First-principles data

Calculations on MgPSeS2 (C2/m) with r2SCAN+rVV10 and r2SCAN yield an average longitudinal optical (LO) phonon energy of 41 meV. Calculations on tetragonal ordered ZnSe0.2S0.8 (#119) with DFT-r2SCAN yield an average longitudinal optical (LO) phonon energy of 40 meV. With DFT-r2SCAN, we obtain for orthorhombic Ru2Ge3 (#60) an average longitudinal optical (LO) phonon energy of 25 meV. Calculations on orthorhombic Bi2O2S (#58) with DFT-r2SCAN yield an average longitudinal optical (LO) phonon energy of 41 meV. Calculations on orthorhombic Nb2Ba2TeO10 (#61) with DFT-r2SCAN yield an average longitudinal optical (LO) phonon energy of 57 meV. With DFT-r2SCAN, we obtain for trigonal YLaTeO6 (#163) an average longitudinal optical (LO) phonon energy of 51 meV. With DFT-r2SCAN, we obtain for trigonal AlGeP (#156) an average longitudinal optical (LO) phonon energy of 55 meV. With r2SCAN+rVV10 and r2SCAN, we obtain for monoclinic BiSe2 (#12) an average longitudinal optical (LO) phonon energy of 16 meV. With DFT-r2SCAN, we obtain for monoclinic SrTiP2O8 (#12) an average longitudinal optical (LO) phonon energy of 50 meV. Calculations on hexagonal CuKSe (#194) with DFT-r2SCAN yield an average longitudinal optical (LO) phonon energy of 22 meV. With DFT-r2SCAN, we obtain for monoclinic WCaBa2O6 (#12) an average longitudinal optical (LO) phonon energy of 60 meV. With r2SCAN+rVV10 and r2SCAN, we obtain for orthorhombic ZrGeTe3Se (#36) an average longitudinal optical (LO) phonon energy of 19 meV. Calculations on trigonal Ag2SrTe2 (#164) with r2SCAN+rVV10 and r2SCAN yield an average longitudinal optical (LO) phonon energy of 18 meV. With r2SCAN+rVV10 and r2SCAN, we obtain for rhombohedral GaGeSe (#166) an average longitudinal optical (LO) phonon energy of 28 meV. Calculations on monoclinic Al3MgLiH12 (#14) with DFT-r2SCAN yield an average longitudinal optical (LO) phonon energy of 93 meV. Calculations on orthorhombic CuLaBaSe3 (#62) with r2SCAN+rVV10 and r2SCAN yield an average longitudinal optical (LO) phonon energy of 22 meV. With DFT-r2SCAN, we obtain for rhombohedral Ag3YS3 (#148) an average longitudinal optical (LO) phonon energy of 23 meV. With r2SCAN+rVV10 and r2SCAN, we obtain for rhombohedral ordered SrSe0.5S0.5 (#166) an average longitudinal optical (LO) phonon energy of 31 meV. Calculations on delafossite AgLuO2 (#166) with DFT-r2SCAN yield an average longitudinal optical (LO) phonon energy of 58 meV. Calculations on monoclinic Al2InBiS6 (#15) with DFT-r2SCAN yield an average longitudinal optical (LO) phonon energy of 33 meV. With DFT-r2SCAN, we obtain for rhombohedral ThNF (#166) an average longitudinal optical (LO) phonon energy of 64 meV. With r2SCAN+rVV10 and r2SCAN, we obtain for tetragonal ZrBa2Se4 (#139) an average longitudinal optical (LO) phonon energy of 22 meV. Calculations on monoclinic Mg5CaSe6 (#12) with DFT-r2SCAN yield an average longitudinal optical (LO) phonon energy of 36 meV. Calculations on cubic ZrPdBa2O6 (#225) with DFT-r2SCAN yield an average longitudinal optical (LO) phonon energy of 67 meV.